Calculated properties

compound & space group & case & method & result \\
\hline
tetragonal intermetallic PdAu$_{2}$In & P4/mmm, No. 123 & substitutional Ni impurity at the Au site, on 1 of 16 sublattice sites & r²SCAN & cell length a 4.046 angstrom; c-axis lattice parameter 4.212 angstrom; mean distance between the dopant and its 12 nearest neighbours 2.837 angstrom; relative variation of the volume per atom -1.282 % \\
NbVCo2 & P4/mmm & - & PBEsol & cell length a 2.773 angstrom; c-axis lattice parameter 6.523 angstrom \\
SnGeTe2 & C2 & - & r²SCAN & cell length a 7.551 angstrom; unit cell dimension b 13.68 angstrom; c-axis lattice parameter 7.550 angstrom \\
monoclinic intermetallic MgZn$_{4}$ & C2/m, No. 12 & substitutional In impurity at the Zn site (site 1 of 2), on 1 of 24 sublattice sites & PBEsol & cell length a 8.686 angstrom; unit cell dimension b 4.084 angstrom; c-axis lattice parameter 6.146 angstrom; mean distance between the dopant and its 12 nearest neighbours 2.919 angstrom; relative variation of the volume per atom 2.636 % \\
tetragonal intermetallic Fe$_{2}$CoGa & P4/mmm, No. 123 & substitutional Si impurity at the Ga site, on 1 of 8 sublattice sites & PBEsol & cell length a 3.514 angstrom; c-axis lattice parameter 3.693 angstrom; mean distance between the dopant and its 12 nearest neighbours 2.500 angstrom; relative variation of the volume per atom -0.897 % \\
zinc-blende GaAs & F-43m & Br substituting for As, 1 in 27 & r²SCAN & cell length a 5.709 angstrom; mean distance between the dopant and its 4 nearest neighbours 2.778 angstrom; relative variation of the volume per atom 2.253 % \\
trigonal MoSi$_{5}$C$_{6}$ & P3m1, No. 156 & substitutional Sb impurity at the Si site (site 4 of 5), on 1 of 20 sublattice sites & r²SCAN & cell length a 3.104 angstrom; c-axis lattice parameter 15.74 angstrom; mean distance between the dopant and its 4 nearest neighbours 2.057 angstrom; relative variation of the volume per atom 1.790 % \\
monoclinic titanium tungsten molybdenum carbide (Ti$_{2}$WMoC$_{4}$) & C2/m, No. 12 & - & r²SCAN & cell length a 10.23 angstrom; unit cell dimension b 3.059 angstrom; c-axis lattice parameter 5.302 angstrom; volumetric mass density 8.602 g/cm³; mean nearest-neighbour distance 2.164 angstrom; angle between the a and c axes of the conventional cell 99.93 deg \\